monoclinic intermetallic Y₂Cu₃Zn in Cm
functional: optPBE-vdW
near-Fermi-level density of states (DOS, window half-width ≈ 0.2 eV): 0.681 states/eV per atom